Computed values

K2TiO3 (space group #63) | hybrid DFT (HSE06) | theoretical Eg 5.19 eV
Na2Ag2MnCl6 (space group C2/m) | r²SCAN+U+rVV10 | V/N 22.1 Å³/atom